Relaxed structures from a DFT study of Pt on Zn's site in MgZnSe2 (P-4m2)

They can include metastable forms and reference structures, such as a clean host or a free molecule. Learned potentials proposed many of the starting structures, and made any amorphous part.

A periodic cell (Mg24PtSe48Zn23, atomic moments summing to 1.5 μB), relaxed in r2SCAN+rVV10:
96
Lattice="0 8.1612 11.6317 8.1612 -12.2419 0 8.1612 12.2419 0" pbc="T T T"
Mg 8.132 -8.171 0.016
Mg 4.095 0.005 0.018
Mg 16.293 0.005 0.012
Mg 4.102 4.072 0.023
Se 8.146 -6.12 1.522
Se 4.086 -2.045 1.526
Se 8.161 -2.041 1.518
Se 12.239 -2.041 1.519
Se 8.212 2.04 1.509
Se 12.189 2.04 1.509
Se 4.084 6.121 1.526
Se 8.158 6.121 1.523
Se 12.232 6.121 1.524
Se 8.151 10.2 1.522
Se 7.938 -10.206 1.555
Se 4.3 2.036 1.555
Pt 2.037 2.042 2.54
Zn 6.106 -6.121 2.908
Zn 10.192 -6.136 2.891
Zn 6.128 -2.044 2.907
Zn 10.2 -2.045 2.903
Zn 10.202 2.036 2.924
Zn 6.123 6.12 2.908
Zn 10.195 6.124 2.909
Zn 6.114 10.2 2.905
Zn 10.198 10.221 2.894
Zn 6.271 2.038 2.976
Zn 14.131 2.039 2.978
Se 2.039 0.074 4.194
Se 2.03 4.01 4.191
Se 6.117 -4.082 4.291
Se 10.194 -4.096 4.28
Se 6.158 -0.016 4.31
Se 10.204 -0.011 4.298
Se 14.25 -0.017 4.309
Se 6.145 4.094 4.311
Se 10.194 4.083 4.296
Se 14.244 4.092 4.311
Se 6.112 8.161 4.289
Se 10.192 8.179 4.282
Mg 8.167 -8.183 5.767
Mg 8.158 -4.091 5.816
Mg 4.069 0.03 5.758
Mg 8.182 -0.021 5.847
Mg 12.226 -0.022 5.846
Mg 4.056 4.061 5.759
Mg 8.171 4.086 5.844
Mg 12.216 4.082 5.844
Mg 4.069 8.153 5.811
Mg 8.153 8.17 5.811
Mg 12.232 8.169 5.81
Mg 8.172 12.268 5.764
Se 8.173 -6.144 7.323
Se 4.075 2.046 7.314
Se 4.056 6.1 7.316
Se 8.161 6.134 7.343
Se 12.233 6.132 7.343
Se 8.161 10.228 7.311
Se 12.23 10.23 7.305
Se 8.16 14.285 7.32
Se 8.173 -2.062 7.358
Se 8.172 2.031 7.354
Se 12.23 2.028 7.356
Se 4.068 10.18 7.358
Zn 6.107 -2.034 8.7
Zn 6.112 2.042 8.703
Zn 2.037 6.123 8.729
Zn 6.102 6.121 8.696
Zn 10.198 6.125 8.727
Zn 14.288 6.115 8.704
Zn 6.127 10.204 8.711
Zn 10.197 10.216 8.698
Zn 6.125 14.279 8.712
Zn 10.2 14.292 8.7
Zn 10.202 -2.056 8.753
Zn 10.201 2.018 8.754
Se 6.111 0.003 10.088
Se 2.035 4.078 10.101
Se 6.109 4.083 10.087
Se 10.197 4.079 10.108
Se 14.28 4.078 10.094
Se 2.036 8.155 10.143
Se 6.114 8.157 10.085
Se 10.196 8.176 10.088
Se 14.273 8.162 10.082
Se 6.124 12.242 10.096
Se 10.199 12.254 10.084
Se 10.2 -0.025 10.15
Mg 4.075 4.08 11.624
Mg 8.146 4.08 11.62
Mg 12.242 4.078 11.627
Mg 8.156 8.157 11.616
Mg 12.233 8.157 11.617
Mg 8.167 12.248 11.621
Mg 12.232 12.248 11.62
Mg 8.155 16.322 11.626

A periodic cell (Mg24PtSe48Zn23, charge -2), relaxed in r2SCAN+rVV10:
96
Lattice="0 8.1612 11.6317 8.1612 -12.2419 0 8.1612 12.2419 0" pbc="T T T"
Mg 8.152 -4.059 0.002
Mg 12.247 -4.091 0.008
Mg 4.061 -4.027 0
Mg 8.036 0.05 0.013
Mg 12.244 0.023 0.01
Mg 8.054 4.066 0.008
Mg 8.158 8.18 0
Mg 3.739 0.176 0.18
Mg 3.768 3.946 0.163
Se 8.07 -10.193 1.429
Se 4.747 2.061 1.447
Se 8.184 -6.095 1.518
Se 4.032 -2.014 1.542
Se 8.142 -2.007 1.532
Se 12.236 -2.025 1.524
Se 12.337 2.059 1.542
Se 4.049 6.132 1.534
Se 8.155 6.128 1.522
Se 12.234 6.144 1.511
Se 8.17 10.209 1.524
Se 8.29 2.056 1.583
Pt 2.348 2.061 1.659
Zn 6.139 -6.108 2.874
Zn 6.078 -1.995 2.897
Zn 10.19 -2.005 2.911
Zn 10.32 2.061 2.915
Zn 6.097 6.127 2.891
Zn 10.197 6.135 2.9
Zn 6.133 10.228 2.894
Zn 10.207 -6.148 3.001
Zn 14.366 2.049 2.977
Zn 10.181 10.257 3.01
Zn 6.368 2.054 3.171
Se 2.031 0.071 4.225
Se 2.052 4.011 4.177
Se 6.09 -4.068 4.272
Se 10.182 -4.029 4.298
Se 10.236 0.024 4.311
Se 10.241 4.106 4.305
Se 14.307 4.12 4.298
Se 10.173 8.145 4.315
Se 6.113 8.184 4.283
Se 6.146 12.237 4.323
Se 6.145 -0.04 4.399
Se 6.168 4.165 4.386
Mg 0.107 4.065 5.734
Mg 3.994 4.074 5.743
Mg 8.13 -4.088 5.795
Mg 3.975 -0.007 5.782
Mg 12.273 0.013 5.838
Mg 12.284 4.141 5.816
Mg 4.067 8.164 5.812
Mg 8.136 8.205 5.842
Mg 12.223 8.194 5.817
Mg 8.253 12.228 5.793
Mg 8.198 0.001 5.859
Mg 8.213 4.17 5.856
Se 8.128 -6.146 7.29
Se 8.121 -2.06 7.33
Se 4.056 2.042 7.32
Se 8.147 2.091 7.312
Se 12.268 2.092 7.308
Se 4.088 6.102 7.304
Se 4.086 10.203 7.331
Se 8.15 14.287 7.323
Se 8.163 6.188 7.394
Se 12.229 6.165 7.355
Se 8.11 10.224 7.391
Se 12.217 10.212 7.364
Zn 2.026 6.091 8.64
Zn 6.1 -2.029 8.749
Zn 10.183 -2.04 8.681
Zn 6.088 2.062 8.695
Zn 10.208 2.108 8.658
Zn 14.287 6.135 8.715
Zn 10.168 10.216 8.735
Zn 6.134 14.256 8.741
Zn 10.182 14.271 8.705
Zn 6.084 6.183 8.757
Zn 10.202 6.185 8.759
Zn 6.074 10.215 8.83
Se 10.161 0.057 9.964
Se 1.982 8.119 9.977
Se 6.126 0.037 10.098
Se 2.025 4.083 10.084
Se 6.109 4.1 10.101
Se 10.207 4.118 10.101
Se 14.282 4.095 10.097
Se 14.275 8.152 10.111
Se 10.154 12.251 10.135
Se 5.951 8.159 10.179
Se 10.158 8.202 10.166
Se 5.974 12.28 10.162
Mg 8.236 -0.004 11.625
Mg 0.054 8.187 11.621
Mg 12.244 12.252 11.622

A periodic cell (Mg24PtSe48Zn23, charge +1, atomic moments summing to 2.2 μB), relaxed in r2SCAN+rVV10:
96
Lattice="0 8.1612 11.6317 8.1612 -12.2419 0 8.1612 12.2419 0" pbc="T T T"
Se 8.141 -10.199 1.532
Se 8.155 -6.114 1.526
Se 4.089 -2.04 1.526
Se 8.163 -2.036 1.525
Se 12.24 -2.035 1.524
Se 4.093 2.039 1.544
Se 8.16 2.04 1.52
Se 12.243 2.042 1.52
Se 4.088 6.127 1.525
Se 8.163 6.123 1.522
Se 12.237 6.124 1.523
Se 8.152 10.204 1.522
Zn 10.2 10.141 2.847
Zn 6.109 -6.111 2.901
Zn 10.203 -6.056 2.854
Zn 6.131 -2.051 2.904
Zn 10.202 -2.032 2.899
Pt 2.031 2.041 2.923
Zn 6.175 2.043 2.947
Zn 10.202 2.04 2.914
Zn 14.23 2.043 2.946
Zn 6.131 6.132 2.902
Zn 10.2 6.118 2.9
Zn 6.111 10.195 2.902
Se 6.121 -4.082 4.283
Se 10.199 -4.077 4.289
Se 2.039 -0.037 4.271
Se 6.117 -0.004 4.279
Se 10.2 -0.001 4.29
Se 14.284 -0.003 4.281
Se 2.037 4.118 4.274
Se 6.118 4.089 4.282
Se 10.2 4.084 4.288
Se 14.284 4.088 4.282
Se 6.12 8.164 4.281
Se 10.199 8.165 4.287
Mg 8.153 -4.078 5.811
Mg 4.111 0.005 5.826
Mg 8.163 -0.002 5.821
Mg 12.236 -0.002 5.821
Mg 4.111 4.074 5.83
Mg 8.164 4.09 5.824
Mg 12.237 4.09 5.824
Mg 16.286 4.073 5.835
Mg 4.085 8.165 5.808
Mg 8.152 8.162 5.809
Mg 12.246 8.163 5.809
Mg 8.126 12.245 5.832
Se 8.175 -6.119 7.334
Se 8.164 -2.043 7.341
Se 4.067 2.036 7.336
Se 8.158 2.041 7.344
Se 12.247 2.041 7.344
Se 4.066 6.123 7.33
Se 8.16 6.133 7.346
Se 12.243 6.133 7.345
Se 4.082 10.197 7.341
Se 8.168 10.201 7.333
Se 12.23 10.204 7.33
Se 8.168 14.278 7.34
Zn 6.119 -2.038 8.705
Zn 10.204 -2.042 8.713
Zn 6.119 2.037 8.721
Zn 10.203 2.044 8.722
Zn 2.042 6.118 8.725
Zn 6.113 6.124 8.712
Zn 10.202 6.127 8.723
Zn 14.288 6.124 8.715
Zn 6.122 10.201 8.714
Zn 10.2 10.205 8.721
Zn 6.12 14.278 8.729
Zn 10.2 14.281 8.734
Se 6.121 -0.012 10.105
Se 10.203 -0.008 10.105
Se 2.039 4.082 10.104
Se 6.118 4.082 10.09
Se 10.2 4.082 10.102
Se 14.281 4.083 10.094
Se 2.042 8.168 10.104
Se 6.117 8.168 10.104
Se 10.203 8.169 10.099
Se 14.283 8.175 10.099
Se 6.119 12.23 10.112
Se 10.203 12.24 10.102
Mg 8.169 0.04 11.609
Mg 4.083 4.074 11.619
Mg 8.155 4.097 11.619
Mg 12.242 4.096 11.621
Mg 4.073 8.13 11.613
Mg 8.164 8.158 11.624
Mg 12.238 8.161 11.627
Mg 8.165 12.247 11.63
Mg 12.238 12.248 11.63
Mg 4.072 12.277 11.617
Mg 8.155 16.315 11.62
Mg 8.167 20.372 11.605

A periodic cell (Mg24PtSe48Zn23, charge -2), relaxed in r2SCAN+rVV10:
96
Lattice="0 8.1612 11.6317 8.1612 -12.2419 0 8.1612 12.2419 0" pbc="T T T"
Mg 8.307 -8.198 0.024
Mg 8.037 0.045 0.001
Mg 12.242 0.029 0.004
Mg 3.788 3.97 0.135
Mg 3.736 0.19 0.174
Se 8.038 -10.221 1.433
Se 4.722 2.082 1.442
Se 8.18 -6.104 1.511
Se 4.049 -2.003 1.518
Se 8.152 -2.016 1.51
Se 12.243 -2.022 1.516
Se 12.324 2.068 1.53
Se 4.041 6.138 1.525
Se 8.146 6.125 1.513
Se 12.235 6.15 1.502
Se 8.188 10.199 1.522
Pt 2.318 2.095 1.639
Se 8.271 2.058 1.567
Zn 6.132 -6.1 2.871
Zn 6.096 -1.993 2.872
Zn 10.198 -2.009 2.893
Zn 10.303 2.064 2.895
Zn 6.087 6.129 2.878
Zn 10.196 6.135 2.89
Zn 6.146 10.23 2.885
Zn 10.192 -6.152 2.995
Zn 14.337 2.061 2.983
Zn 10.216 10.255 2.997
Zn 6.357 2.069 3.159
Se 2.057 0.069 4.211
Se 2.043 4.005 4.167
Se 6.094 -4.056 4.261
Se 10.184 -4.03 4.287
Se 10.234 0.024 4.293
Se 10.217 4.107 4.293
Se 14.293 4.13 4.296
Se 10.185 8.145 4.303
Se 6.118 8.184 4.277
Se 6.156 12.235 4.317
Se 6.155 -0.038 4.38
Se 6.152 4.169 4.379
Mg 0.093 4.074 5.729
Mg 3.981 4.068 5.743
Mg 8.133 -4.079 5.788
Mg 3.998 -0.006 5.776
Mg 8.209 0.004 5.848
Mg 12.273 0.007 5.823
Mg 12.259 4.139 5.806
Mg 4.071 8.163 5.799
Mg 8.146 8.209 5.831
Mg 12.231 8.197 5.813
Mg 8.273 12.23 5.776
Mg 8.195 4.173 5.857
Se 8.126 -6.14 7.284
Se 8.128 -2.051 7.328
Se 4.072 2.041 7.323
Se 8.143 2.091 7.308
Se 12.267 2.087 7.295
Se 4.079 6.103 7.295
Se 12.222 6.163 7.349
Se 4.087 10.201 7.325
Se 8.166 14.287 7.31
Se 8.152 6.193 7.39
Se 8.12 10.229 7.383
Se 12.229 10.218 7.364
Zn 10.208 2.117 8.644
Zn 2.021 6.096 8.634
Zn 10.186 -2.043 8.678
Zn 6.103 2.039 8.715
Zn 14.282 6.138 8.71
Zn 10.178 10.223 8.731
Zn 6.14 14.253 8.714
Zn 10.194 14.272 8.705
Zn 6.109 -2.014 8.756
Zn 6.07 6.19 8.752
Zn 10.196 6.189 8.755
Zn 6.081 10.214 8.812
Se 10.176 0.066 9.945
Se 1.982 8.121 9.975
Se 6.171 0.031 10.125
Se 2.031 4.085 10.08
Se 6.112 4.099 10.09
Se 10.203 4.118 10.096
Se 14.279 4.088 10.083
Se 14.277 8.158 10.104
Se 5.981 12.282 10.148
Se 10.17 12.253 10.136
Se 5.944 8.167 10.175
Se 10.155 8.204 10.161
Mg 4.068 4.134 11.617
Mg 8.151 4.09 11.621
Mg 12.246 4.081 11.627
Mg 0.052 8.169 11.62
Mg 8.064 12.232 11.625
Mg 12.262 12.26 11.613
Mg 8.154 16.334 11.621

A periodic cell (Mg24PtSe48Zn23, charge -1, atomic moments summing to 0.7 μB), relaxed in r2SCAN+rVV10:
96
Lattice="0 8.1612 11.6317 8.1612 -12.2419 0 8.1612 12.2419 0" pbc="T T T"
Mg 4.071 -4.072 0.004
Mg 8.155 8.168 0.003
Mg 8.159 12.243 0.046
Mg 8.262 -8.164 0.066
Mg 4.062 0.013 0.055
Mg 3.979 4.087 0.058
Se 7.863 -10.18 1.489
Se 8.152 -6.069 1.521
Se 4.067 -2.055 1.544
Se 8.164 -2.024 1.52
Se 12.24 -2.023 1.526
Se 8.207 2.044 1.523
Se 12.197 2.044 1.524
Se 4.377 2.077 1.489
Se 8.165 6.112 1.515
Se 12.225 6.114 1.518
Se 4.086 6.176 1.519
Se 8.165 10.183 1.546
Pt 2.037 2.421 2.056
Zn 6.109 -6.107 2.889
Zn 10.198 -6.109 2.908
Zn 6.117 -2.026 2.904
Zn 10.2 -2.028 2.909
Zn 10.204 2.03 2.924
Zn 6.122 6.132 2.889
Zn 10.194 6.107 2.915
Zn 6.123 10.213 2.915
Zn 6.258 2.041 3.005
Zn 14.149 2.035 3.007
Zn 10.198 10.243 3.005
Se 2.037 4.008 4.084
Se 2.038 0.054 4.227
Se 6.108 -4.074 4.292
Se 10.195 -4.056 4.296
Se 6.139 -0.018 4.334
Se 10.203 -0.003 4.315
Se 14.265 -0.021 4.341
Se 6.139 4.117 4.31
Se 10.195 4.07 4.302
Se 14.256 4.114 4.308
Se 10.19 8.124 4.306
Se 6.118 8.164 4.295
Mg 0.058 4.035 5.715
Mg 4.013 4.037 5.711
Mg 8.151 -4.091 5.814
Mg 4 -0.018 5.767
Mg 8.168 -0.018 5.848
Mg 8.163 4.11 5.832
Mg 12.229 4.104 5.828
Mg 4.072 8.151 5.814
Mg 8.155 8.18 5.831
Mg 12.229 8.182 5.826
Mg 8.243 12.22 5.774
Mg 12.234 -0.022 5.851
Se 8.176 -6.163 7.298
Se 4.075 2.042 7.309
Se 8.157 2.057 7.325
Se 12.244 2.054 7.327
Se 4.053 6.078 7.296
Se 8.166 14.282 7.313
Se 8.158 -2.063 7.357
Se 8.159 6.138 7.356
Se 12.233 6.135 7.351
Se 4.073 10.175 7.36
Se 8.138 10.21 7.368
Se 12.257 10.211 7.363
Zn 10.196 -2.053 8.736
Zn 6.104 2.035 8.701
Zn 10.2 2.063 8.694
Zn 2.035 6.123 8.715
Zn 6.087 6.118 8.698
Zn 10.198 6.142 8.736
Zn 14.3 6.112 8.698
Zn 10.199 10.218 8.711
Zn 6.136 14.277 8.702
Zn 10.203 14.289 8.698
Zn 6.125 -2.023 8.76
Zn 6.107 10.217 8.761
Se 10.198 0.023 10.041
Se 6.172 0.033 10.114
Se 2.034 4.082 10.101
Se 6.103 4.084 10.086
Se 10.197 4.093 10.099
Se 14.286 4.082 10.087
Se 6.088 8.14 10.102
Se 14.297 8.14 10.099
Se 2.035 8.155 10.126
Se 10.197 8.179 10.114
Se 6.067 12.274 10.113
Se 10.201 12.256 10.107
Mg 8.142 4.103 11.615
Mg 12.248 4.107 11.617
Mg 8.138 8.169 11.621
Mg 12.25 8.168 11.625
Mg 8.13 12.242 11.609
Mg 12.27 12.243 11.612

A periodic cell (Mg12PtSe24Zn11, charge -1, atomic moments summing to 0.8 μB), relaxed in r2SCAN+rVV10:
48
Lattice="-4.0806 -8.1612 -5.8158 4.0806 -8.1612 5.8158 -8.1612 4.0806 5.8158" pbc="T T T"
Zn -6.062 -6.124 -3.01
Se -6.093 -8.153 -1.556
Se -1.999 -8.046 -1.599
Se -6.188 -4.088 -1.573
Se -2.045 -12.151 -1.539
Se -2.249 -3.803 -1.309
Mg -4.027 -8.102 -0.067
Mg -0.048 -12.284 0.048
Mg -4.067 -12.217 0.004
Mg -8.118 -8.189 -0.012
Mg -8.206 -4.168 -0.049
Mg -0.052 -16.267 0.051
Mg -4.29 -4.045 0.113
Se -0.041 -10.157 1.491
Se -4.097 -10.147 1.5
Se -8.123 -6.163 1.525
Se -7.984 -2.188 1.498
Se 0.046 -2.091 1.453
Se 0.052 -14.269 1.551
Se -4.089 -6.127 1.555
Se -0.015 -6.112 1.552
Se -4.028 -1.992 1.573
Zn -6.121 -10.189 2.915
Zn -2.057 -10.183 2.898
Zn 1.962 -10.121 2.913
Zn -2.042 -6.116 2.941
Zn -10.195 -6.018 2.865
Zn 2.025 -6.041 2.926
Zn -1.938 -2.039 2.877
Zn -6.115 -6.147 2.953
Zn -6.046 -2.04 2.951
Pt -9.582 -1.651 3.286
Se -6.18 -12.237 4.285
Se -6.139 -8.18 4.336
Se -2.088 -8.164 4.32
Se 2.007 -8.081 4.293
Se -6.08 -4.1 4.325
Se -2.035 -4.068 4.307
Se -6.088 0.014 4.305
Mg -8.236 -0.119 5.673
Mg -0.028 -8.145 5.822
Mg -8.181 -4.024 5.772
Mg -4.119 -8.251 5.899
Mg -4.062 -4.123 5.859
Se -0.033 -6.097 7.338
Se -4.124 -6.168 7.381
Se -4.089 -2.05 7.35
Zn -2.061 -6.116 8.734

A periodic cell (Mg12PtSe24Zn11, charge +2, net moment 2 μB), relaxed in HSE06 with forces of up to 0.12 eV/Å left:
48
Lattice="-4.0806 -8.1612 -5.8158 4.0806 -8.1612 5.8158 -8.1612 4.0806 5.8158" pbc="T T T"
Mg -4.07 -8.176 -5.801
Pt -2.059 -6.118 -2.928
Zn -6.303 -6.099 -2.744
Se -2.073 -8.216 -1.732
Se -2.07 -4.025 -1.722
Se -2.037 -12.27 -1.502
Se -6.141 -8.203 -1.541
Se -6.171 -4.019 -1.479
Mg -8.136 -8.197 0.033
Mg -4.127 -8.157 -0.024
Mg -4.12 -4.121 -0.018
Mg -8.185 -4.1 0.073
Se -4.08 -10.179 1.497
Se -0.061 -10.147 1.482
Se -8.103 -6.153 1.535
Se -4.05 -6.141 1.49
Se -0.027 -6.135 1.481
Se -4.056 -2.065 1.47
Se -0.03 -2.093 1.455
Se -0.073 -14.261 1.694
Se -8.115 -2.025 1.716
Zn -10.199 -6.312 2.747
Zn -6.107 -10.191 2.912
Zn -2.081 -10.159 2.91
Zn -6.06 -6.166 2.924
Zn -2.038 -6.135 2.915
Zn -2.034 -2.081 2.89
Zn -5.924 -2.058 3.038
Se -6.098 -8.185 4.342
Se -2.062 -8.162 4.327
Se 2.034 -8.128 4.325
Se -6.08 -4.122 4.303
Se -2.031 -4.093 4.274
Se -6.079 0.015 4.304
Se -6.107 -12.197 4.352
Mg -8.151 -4.05 5.742
Mg -8.147 -0.052 5.747
Mg -8.142 -8.117 5.82
Mg -0.023 -8.141 5.829
Mg -4.035 -4.068 5.823
Mg -0.019 -4.062 5.814
Mg -4.081 -8.109 5.859
Se -0.015 -6.096 7.346
Se -4.043 -6.085 7.367
Se -4.072 -2.055 7.365
Zn -6.143 -5.926 8.574
Zn -6.136 -2.043 8.681
Zn -2.025 -6.076 8.78

A periodic cell (Mg12PtSe24Zn11, charge +1, net moment 3 μB), relaxed in HSE06 with forces of up to 0.19 eV/Å left:
48
Lattice="-4.0806 -8.1612 -5.8158 4.0806 -8.1612 5.8158 -8.1612 4.0806 5.8158" pbc="T T T"
Zn -6.168 -6.116 -2.857
Pt -2.045 -6.12 -2.904
Se -2.049 -8.171 -1.557
Se -2.048 -4.068 -1.554
Se -2.036 -12.241 -1.517
Se -6.123 -8.172 -1.528
Se -6.129 -4.064 -1.511
Mg -4.113 -8.151 0.012
Mg -8.178 -4.103 -0.003
Mg -4.11 -4.099 0.017
Se -0.006 -14.275 1.544
Se -4.078 -10.195 1.512
Se -0.018 -10.191 1.511
Se -8.148 -6.125 1.52
Se -4.071 -6.126 1.525
Se -0.006 -6.123 1.524
Se -4.085 -2.047 1.512
Se -0.015 -2.049 1.505
Se -8.159 -2.037 1.553
Zn -10.202 -6.175 2.845
Zn -6.119 -10.2 2.896
Zn -2.056 -10.185 2.91
Zn -6.109 -6.129 2.911
Zn -2.039 -6.125 2.922
Zn -2.046 -2.055 2.909
Zn -6.07 -2.043 2.961
Se -6.117 -12.232 4.292
Se -6.115 -8.167 4.292
Se -2.049 -8.164 4.311
Se 2.04 -8.158 4.306
Se -6.117 -4.092 4.298
Se -2.041 -4.083 4.295
Se -6.117 0.008 4.298
Mg -0.007 -8.158 5.823
Mg -8.143 -8.128 5.795
Mg -4.095 -8.128 5.812
Mg -8.139 -4.061 5.817
Mg -4.072 -4.075 5.818
Mg -0.005 -4.073 5.813
Mg -8.138 -0.022 5.819
Mg -4.076 -0.008 5.82
Mg -8.145 4.057 5.798
Se -4.07 -6.113 7.343
Se 0.007 -6.113 7.334
Se -4.082 -2.041 7.339
Zn -6.126 -6.062 8.667
Zn -2.029 -6.113 8.729
Zn -6.117 -2.041 8.716

A periodic cell (Mg12PtSe24Zn11, net moment 2 μB), relaxed in HSE06 with forces of up to 0.18 eV/Å left:
48
Lattice="-4.0806 -8.1612 -5.8158 4.0806 -8.1612 5.8158 -8.1612 4.0806 5.8158" pbc="T T T"
Zn -6.281 -6.117 -2.839
Se -2.041 -8.077 -1.633
Se -2.058 -4.16 -1.629
Se -2.043 -12.229 -1.53
Se -6.139 -8.182 -1.509
Se -6.163 -4.059 -1.504
Mg -4.057 -8.134 -0.052
Mg -4.075 -4.119 -0.05
Mg -4.075 -12.235 0.007
Mg -0.019 -12.248 0.019
Mg -0.037 0.017 0.024
Mg -8.144 -8.165 0.054
Mg -8.163 -4.054 0.07
Se -4.092 -10.172 1.501
Se -0.037 -10.172 1.486
Se -4.07 -6.128 1.514
Se 0 -6.122 1.495
Se -3.998 -2.07 1.486
Se 0.025 -2.066 1.478
Se -0.213 -14.275 1.559
Se -8.125 -6.118 1.553
Se -7.965 -2.029 1.601
Pt -10.219 -2.034 2.577
Zn -6.104 -10.197 2.938
Zn -2.061 -10.189 2.9
Zn 1.989 -10.208 2.895
Zn -10.194 -6.109 2.891
Zn -6.083 -6.136 2.941
Zn -2.026 -6.121 2.899
Zn 2.029 -6.123 2.908
Zn -1.985 -2.05 2.896
Zn -5.946 -2.049 2.975
Se -6.107 -8.172 4.35
Se -2.052 -8.154 4.297
Se 2.017 -8.171 4.292
Se -6.07 -4.096 4.329
Se -2.027 -4.083 4.295
Se -6.086 0.002 4.334
Se -6.126 -12.219 4.358
Mg -0.016 -8.159 5.827
Mg -8.176 -4.053 5.753
Mg -8.19 -0.031 5.754
Mg -4.059 -8.17 5.869
Mg -4.041 -4.089 5.854
Se -0.096 -6.113 7.346
Se -4.103 -6.121 7.373
Se -4.068 -2.049 7.374
Zn -2.089 -6.106 8.784

A periodic cell (Mg12PtSe24Zn11, charge -1, net moment 1 μB), relaxed in HSE06 with forces of up to 0.17 eV/Å left:
48
Lattice="-4.0806 -8.1612 -5.8158 4.0806 -8.1612 5.8158 -8.1612 4.0806 5.8158" pbc="T T T"
Mg -4.121 -8.151 -5.756
Zn -2.034 -10.176 -2.813
Zn -6.257 -6.12 -2.8
Se -2.038 -4.158 -1.718
Se -2.044 -8.103 -1.61
Se -1.983 -12.253 -1.496
Se -6.12 -8.198 -1.483
Se -6.172 -4.055 -1.483
Mg -3.985 -8.192 -0.053
Mg -0.082 -8.178 -0.075
Mg -4.024 -4.12 -0.112
Mg -0.064 -4.124 -0.09
Mg -4.028 -12.257 0.009
Mg -8.141 -8.15 0.06
Mg -8.195 -4.029 0.082
Se -0.269 -14.261 1.514
Se -4.103 -10.211 1.525
Se -0.031 -10.16 1.529
Se -8.158 -6.102 1.544
Se -4.053 -6.122 1.468
Se 0.006 -6.135 1.483
Se -3.989 -2.089 1.484
Se 0.049 -2.095 1.483
Se -7.871 -1.987 1.523
Pt -10.194 -1.647 2.095
Zn -6.129 -10.191 2.924
Zn -2.068 -10.172 2.924
Zn 1.992 -10.177 2.936
Zn -6.082 -6.079 2.861
Zn -2.023 -6.133 2.888
Zn 2.015 -6.111 2.926
Zn -1.961 -2.047 2.884
Zn -5.937 -2.04 2.994
Se -6.129 -8.118 4.25
Se -2.122 -8.131 4.322
Se 2 -8.145 4.327
Se -6.085 -4.093 4.334
Se -1.996 -4.088 4.292
Se -6.087 0.016 4.339
Se -6.151 -12.208 4.355
Mg -0.065 -8.171 5.827
Mg -4.033 -4.079 5.824
Mg -8.072 -8.168 5.897
Mg -4.206 -8.151 5.908
Se -4.11 -6.072 7.377
Se -0.081 -6.129 7.365
Se -4.091 -2.05 7.358
Zn -2.093 -6.096 8.773

A periodic cell (Mg12PtSe24Zn11, charge -2), relaxed in HSE06 with forces of up to 0.17 eV/Å left:
48
Lattice="-4.0806 -8.1612 -5.8158 4.0806 -8.1612 5.8158 -8.1612 4.0806 5.8158" pbc="T T T"
Zn -1.996 -10.173 -2.757
Zn -6.185 -6.06 -2.748
Se -2.003 -8.074 -1.594
Se -2.09 -4.131 -1.576
Se -1.911 -12.262 -1.457
Se -6.11 -8.164 -1.447
Se -6.294 -4.04 -1.393
Mg -4.083 -4.009 -0.07
Mg -3.983 -12.262 0.009
Mg -0.081 -8.204 -0.011
Mg -3.956 -8.145 -0.049
Mg -12.199 -4.065 0.033
Mg -0.14 -4.067 -0.02
Mg -8.156 -8.091 0.062
Mg -8.526 -3.874 0.146
Se -0.238 -14.332 1.5
Se -4.073 -10.196 1.497
Se -0.013 -10.226 1.545
Se -4.043 -6.066 1.463
Se 0.01 -6.126 1.512
Se -8.198 -6.027 1.512
Se 0.082 -2.055 1.544
Se -7.677 -1.969 1.469
Pt -10.066 -1.952 1.635
Se -4.009 -2.03 1.585
Zn -6.142 -10.189 2.837
Zn -6.107 -6.013 2.788
Zn -2.027 -6.149 2.911
Zn -1.945 -2.013 2.909
Zn -2.055 -10.219 2.957
Zn 1.994 -10.232 3.012
Zn 2.027 -6.111 2.955
Zn -5.947 -2.011 3.136
Se -6.149 -8.084 4.107
Se -6.219 -12.265 4.159
Se 2.019 -8.151 4.333
Se -2.149 -8.149 4.334
Se -1.972 -4.083 4.308
Se -6.092 -4.111 4.375
Se -6.134 0.068 4.401
Mg -0.06 -8.18 5.82
Mg -4.022 -4.117 5.833
Mg -7.916 -8.264 5.925
Mg -4.347 -8.252 5.88
Se -4.16 -6.145 7.33
Se -4.124 -2.038 7.3
Se -0.015 -6.142 7.356
Zn -2.101 -6.175 8.653

A periodic cell (Mg12PtSe24Zn11, charge +4), relaxed in HSE06 with forces of up to 0.10 eV/Å left:
48
Lattice="-4.0806 -8.1612 -5.8158 4.0806 -8.1612 5.8158 -8.1612 4.0806 5.8158" pbc="T T T"
Pt -2.06 -6.124 -2.933
Zn -6.322 -6.094 -2.704
Se -2.106 -8.154 -1.721
Se -2.037 -4.087 -1.721
Se -6.143 -8.201 -1.562
Se -2.057 -12.252 -1.509
Se -6.123 -4.013 -1.498
Mg -8.141 -8.19 0.042
Mg -8.168 -4.15 -0.004
Mg -4.22 -8.153 0.066
Mg -4.16 -4.136 0.059
Se -4.063 -10.195 1.497
Se -0.05 -10.182 1.509
Se -8.122 -6.128 1.542
Se -4.054 -6.142 1.532
Se -0.034 -6.132 1.533
Se -4.096 -2.057 1.482
Se -0.074 -2.067 1.477
Se -0.023 -14.267 1.678
Se -8.167 -2.016 1.726
Zn -10.222 -6.344 2.695
Zn -6.102 -10.191 2.874
Zn -2.087 -10.145 2.913
Zn -6.074 -6.171 2.926
Zn -2.078 -2.104 2.92
Zn -2.051 -6.137 2.955
Zn -5.889 -2.064 3.11
Se -6.079 -12.197 4.305
Se -6.101 -8.196 4.308
Se -2.039 -8.173 4.33
Se 2.035 -8.15 4.32
Se -6.127 -4.133 4.305
Se -2.062 -4.097 4.29
Se -6.082 0.034 4.278
Mg -8.137 -8.059 5.741
Mg -8.119 4.002 5.745
Mg -0.018 -8.147 5.83
Mg -4.082 -8.042 5.773
Mg -4.062 -4.061 5.825
Mg -8.115 -4.044 5.832
Mg -0.041 -4.049 5.801
Mg -8.067 -0.06 5.829
Se 0.048 -6.091 7.315
Se -4.011 -6.101 7.37
Se -4.079 -2.05 7.36
Zn -6.114 -5.895 8.52
Zn -1.968 -6.066 8.749
Zn -6.123 -2.044 8.669
